DFT results

tetragonal ScGa2AlO6 (P4/mmm, No. 123)
functional: GGA-PBEsol
lattice constant a: 3.815 Å
unit-cell edge length c: 7.824 Å
mass density: 4.481 g/cm3
mean nearest-neighbour distance: 1.989 Å
minimum distance from Sc to its nearest neighbors: 1.908 Å
longest Sc–neighbour distance in the first coordination sphere: 2.103 Å

cubic Y2FeAlO6 (Fm-3m, No. 225)
functional: GGA-PBE
lattice constant a: 7.448 Å
mass density: 5.734 g/cm3
mean nearest-neighbour distance: 2.009 Å
minimum distance from O to its nearest neighbors: 1.851 Å
longest O–neighbour distance in the first coordination sphere: 1.873 Å

monoclinic MnNi2SnS6 (Cm, No. 8)
functional: rev-vdW-DF2
lattice constant a: 6.198 Å
b lattice parameter: 10.59 Å
unit-cell edge length c: 5.825 Å
mass density: 4.727 g/cm3
mean nearest-neighbour distance: 2.211 Å
conventional-cell β: 117.3 degrees

cubic TiCo2Be (Fm-3m, No. 225)
functional: GGA-PBEsol
lattice constant a: 5.515 Å
mass density: 6.919 g/cm3
mean nearest-neighbour distance: 2.388 Å
minimum distance from Co to its nearest neighbors: 2.388 Å
longest Co–neighbour distance in the first coordination sphere: 2.388 Å

Ba3LaCrO6 (R-3c)
functional: PBE+U
lattice constant a: 10.41 Å
unit-cell edge length c: 12.03 Å

orthorhombic Cs3Rb3O2Br2 (Fmmm, No. 69), (001) plane strained biaxially by -1.5%
functional: GGA-PBE
lattice constant a: 10.99 Å
b lattice parameter: 11.31 Å
unit-cell edge length c: 11.87 Å
mass density: 3.810 g/cm3
mean nearest-neighbour distance: 3.048 Å
minimum distance from Br to its nearest neighbors: 3.944 Å

monoclinic AuFeTe2 (Cm, No. 8), +1.5% [100] uniaxial strain
functional: GGA-PBEsol
lattice constant a: 7.388 Å
b lattice parameter: 4.270 Å
unit-cell edge length c: 7.234 Å
mass density: 7.817 g/cm3
mean nearest-neighbour distance: 2.539 Å
minimum distance from Fe to its nearest neighbors: 2.474 Å

orthorhombic TiW (Cmmm, No. 65)
functional: GGA-PBEsol
lattice constant a: 3.138 Å
b lattice parameter: 4.508 Å
unit-cell edge length c: 4.423 Å
mass density: 12.30 g/cm3
mean nearest-neighbour distance: 2.712 Å

monoclinic SnGe3SSe3 (Pm, No. 6), P = 4 GPa
functional: rev-vdW-DF2
lattice constant a: 4.190 Å
b lattice parameter: 3.852 Å
unit-cell edge length c: 10.72 Å
mass density: 5.810 g/cm3
mean nearest-neighbour distance: 2.540 Å
minimum distance from Ge to its nearest neighbors: 2.386 Å

tetragonal PbZrO2Se (P4/mmm, No. 123), P = 2.5 GPa
functional: GGA-PBEsol
lattice constant a: 4.120 Å
unit-cell edge length c: 5.356 Å
mass density: 7.477 g/cm3
mean nearest-neighbour distance: 2.354 Å
minimum distance from Se to its nearest neighbors: 2.678 Å
longest Se–neighbour distance in the first coordination sphere: 2.913 Å

MoSeTe (P-3m1)
functional: rVV10
lattice constant a: 3.477 Å
unit-cell edge length c: 13.70 Å
mass density: 7.007 g/cm3
mean nearest-neighbour distance: 2.642 Å

tetragonal GST-124 (GeSb2Te4) (I-4m2, No. 119), P = 4 GPa
functional: DFT-LDA
lattice constant a: 5.852 Å
unit-cell edge length c: 11.46 Å
mass density: 6.995 g/cm3
mean nearest-neighbour distance: 2.872 Å
mean first-shell distance at the Te site: 2.925 Å
measured: GeSb2Te4 (stable, layered, R-3m) at ambient pressure: density = 6.467 g/cm³ (calculated from lattice parameters)

NiTi2S2Se2 (Cm), -2% uniaxial strain along [100]
functional: GGA-PBEsol
lattice constant a: 12.56 Å
b lattice parameter: 3.434 Å
unit-cell edge length c: 5.918 Å
mass density: 5.487 g/cm3
mean nearest-neighbour distance: 2.381 Å
minimum distance from S to its nearest neighbors: 2.285 Å

orthorhombic TiV3O8 (Pmmm, No. 47)
functional: GGA-PBEsol
lattice constant a: 2.846 Å
b lattice parameter: 6.426 Å
unit-cell edge length c: 6.460 Å
mass density: 4.620 g/cm3
mean nearest-neighbour distance: 1.914 Å

rhombohedral copper indium ditelluride (CuInTe2) (R-3m, No. 166)
functional: GGA-PBEsol
lattice constant a: 4.049 Å
unit-cell edge length c: 20.23 Å
mass density: 7.519 g/cm3
mean nearest-neighbour distance: 2.817 Å
measured: CuInTe2 (chalcopyrite, I-42d): density = 6.1 g/cm³

LiCuClBr (R3m)
functional: GGA-PBE
lattice constant a: 4.013 Å
unit-cell edge length c: 19.31 Å
mass density: 3.438 g/cm3
mean nearest-neighbour distance: 2.392 Å